Calculations on ordered GaSe0.5S0.5 in P3m1 (ε = +3% along [1-100], all other strain components zero) with SevenNet-l3i5+D3(BJ) (machine-learned potential) yield a strain energy E_s of 5.538 meV per atom and an applied uniaxial stress (σ > 0 for tension) of 2.505 GPa.

With PBE, we obtain for InGaN2 in P3m1 (+1.2% uniaxial strain along [1-100]) a strain energy E_s of 1.104 meV per atom and an applied uniaxial stress (σ > 0 for tension) of 2.221 GPa.

With PET-OMat-S+D3(BJ) (machine-learned potential), we obtain for KLaTi2O6 in P4/mmm (ε_biax = +2.4% in the (001) plane) a strain energy E_s of 13.41 meV per atom and an average of the two in-plane principal stresses (tension taken as positive) of 7.178 GPa.

With SevenNet-l3i5 (machine-learned potential), we obtain for InGaAsSb in P3m1 (-1.6% biaxial strain in the (10-10) plane) a strain energy E_s of 3.247 meV per atom and an average of the two in-plane principal stresses (tension taken as positive) of -1.085 GPa.

With PET-OMAD-S (machine-learned potential), we obtain for ordered PbSnS1.2Te0.8 in Cm (ε_biax = -1.2% in the (100) plane) a strain energy E_s of 3.016 meV per atom and an average of the two in-plane principal stresses (tension taken as positive) of -1.500 GPa.

With PBE, we obtain for ordered BaHf0.5Zr0.25Ti0.25O3 in I4mm (under uniaxial strain of -1.5% in the [100] direction) a strain energy E_s of 2.762 meV per atom and an applied uniaxial stress (σ > 0 for tension) of -3.986 GPa.

With rigid-ion Morse (force field), we obtain for MgCoO2 in Pmc21 (-2.25% biaxial strain in the (001) plane, other dimensions held) a strain energy E_s of 11.32 meV per atom and an average of the two in-plane principal stresses (tension taken as positive) of -7.045 GPa.

With LDA, we obtain for h-BN (ε_biax = +3% in the (0001) plane) a strain energy E_s of 51.42 meV per atom and an average of the two in-plane principal stresses (tension taken as positive) of 29.45 GPa.

With Tersoff (force field), we obtain for hexagonal-diamond Ge in P63/mmc (under uniaxial strain of +2% in the [11-20] direction) a strain energy E_s of 3.986 meV per atom and an applied uniaxial stress (σ > 0 for tension) of 2.820 GPa.

With SevenNet-0 (machine-learned potential), we obtain for α-CoSO4 ((100) plane strained biaxially by +2.4%, remaining dimensions unchanged) a strain energy E_s of 4.203 meV per atom and an average of the two in-plane principal stresses (tension taken as positive) of 2.361 GPa.

With MACE-MPA-0 (machine-learned potential), we obtain for Fe5CoPtNi in P4/mmm (+1.6% uniaxial strain along [010], other dimensions held) a strain energy E_s of 2.048 meV per atom and an applied uniaxial stress (σ > 0 for tension) of 3.300 GPa.

Calculations on BaMn2As2 in I4/mmm (ε_biax = +0.5% in the (001) plane) with CHGNet 0.3.0 (machine-learned potential) yield a strain energy E_s of 0.140 meV per atom and an average of the two in-plane principal stresses (tension taken as positive) of 0.227 GPa.

With PBEsol, we obtain for Te11Se in C2 (ε_biax = -2% in the (001) plane) (remark: doubtful) a strain energy E_s of 4.342 meV per atom.

With PET-OMat-S (machine-learned potential), we obtain for LaLuO3 in P3m1 (ε_biax = -2% in the (0001) plane) a strain energy E_s of 9.849 meV per atom and an average of the two in-plane principal stresses (tension taken as positive) of -5.592 GPa.

With PBEsol, we obtain for ordered Sn0.5Ge0.25Si0.25 in P-4m2 (under uniaxial strain of +1% in the [110] direction) a strain energy E_s of 0.506 meV per atom and an applied uniaxial stress (σ > 0 for tension) of 0.665 GPa.

With LDA, we obtain for cubic perovskite CsCdF3 in Pm-3m (-1.6% biaxial strain in the (001) plane) a strain energy E_s of 4.382 meV per atom and an average of the two in-plane principal stresses (tension taken as positive) of -2.690 GPa.

Calculations on Ga5AlP6 in C222 (+2.4% biaxial strain in the (001) plane, other dimensions held) with GFN1-xTB (tight binding) yield a strain energy E_s of 11.79 meV per atom and an average of the two in-plane principal stresses (tension taken as positive) of 3.341 GPa.

With MACE-MPA-0 (machine-learned potential), we obtain for HfTiCo3GeSi3 in Pm (shear strain of +2.25% between the [010] and [001] directions) (remark: doubtful: it relaxed to a cell whose proportions differ from the given one's by over 8%) a strain energy E_s of 1.455 meV per atom and a σ_shear of 1.513 GPa.

Calculations on stishovite (SiO2) in P42/mnm (+2.4% uniaxial strain along [110]) with r2SCAN yield a strain energy E_s of 7.695 meV per atom and an applied uniaxial stress (σ > 0 for tension) of 12.70 GPa.

Calculations on IrNi3Si8 in R-3m (ε_biax = +1.2% in the (0001) plane) with GFN1-xTB (tight binding) yield a strain energy E_s of 1.860 meV per atom and an average of the two in-plane principal stresses (tension taken as positive) of 1.540 GPa.

With PBE, we obtain for ordered Ge1.5Sn1.5N4 in Pm (under uniaxial strain of -1% in the [001] direction) a strain energy E_s of 0.552 meV per atom and an applied uniaxial stress (σ > 0 for tension) of -0.947 GPa.

Calculations on KCd4P3 in R-3m (+3% biaxial strain in the (0001) plane, other dimensions held) with PBEsol yield a strain energy E_s of 16.09 meV per atom and an average of the two in-plane principal stresses (tension taken as positive) of 3.359 GPa.

With rigid-ion Morse (force field), we obtain for ordered Zr0.5Ti0.5O2 in Pmma (ε_biax = -1.5% in the (001) plane) a strain energy E_s of 7.236 meV per atom and an average of the two in-plane principal stresses (tension taken as positive) of -6.003 GPa.

With PBEsol, we obtain for ordered Cd0.5Hg0.5Te in Pmc21 (ε = +3.6% along [100], all other strain components zero) a strain energy E_s of 7.587 meV per atom and an applied uniaxial stress (σ > 0 for tension) of 2.026 GPa.

With r²SCAN+rVV10, we obtain for Sn2Ge3Si3 in Cm (+0.8% uniaxial strain along [001]) a strain energy E_s of 0.412 meV per atom and an applied uniaxial stress (σ > 0 for tension) of 0.784 GPa.

Calculations on an ultrathin sheet of GeBi2Se2Te2 (uniaxial strain of +2% in the sheet plane, transverse to the shortest primitive vector) with optB88-vdW yield a strain energy E_s of 1.885 meV per atom and a uniaxial membrane stress (negative in compression) of 1.332 N/m.

Calculations on ordered ZnSn0.5Ge0.5N2 in Pc (under uniaxial strain of +0.75% in the [001] direction) with PBE yield a strain energy E_s of 0.437 meV per atom and an applied uniaxial stress (σ > 0 for tension) of 1.542 GPa.

With SevenNet-0 (machine-learned potential), we obtain for Zn3SeTe2 in P3m1 (ε_biax = -1% in the (0001) plane) a strain energy E_s of 1.460 meV per atom and an average of the two in-plane principal stresses (tension taken as positive) of -0.848 GPa.

With PBE, we obtain for Mg5ZnO6 in C2/m ((010) plane strained biaxially by +1.5%, remaining dimensions unchanged) a strain energy E_s of 4.741 meV per atom and an average of the two in-plane principal stresses (tension taken as positive) of 5.432 GPa.

Calculations on ScPb2TaO6 in Pmm2 (under uniaxial strain of +2% in the [001] direction) with MACE-MPA-0 (machine-learned potential) yield a strain energy E_s of 0.990 meV per atom and an applied uniaxial stress (σ > 0 for tension) of 1.006 GPa.

With PBE, we obtain for ordered Na0.5Li0.5NbO3 in R3 (ε_biax = +0.5% in the (0001) plane) a strain energy E_s of 0.219 meV per atom and an average of the two in-plane principal stresses (tension taken as positive) of 0.918 GPa.

Calculations on K2HgAs in P63/mmc (+2% biaxial strain in the (10-10) plane, other dimensions held) with PET-MAD-S 1.6 (machine-learned potential) yield a strain energy E_s of 2.999 meV per atom and an average of the two in-plane principal stresses (tension taken as positive) of 0.708 GPa.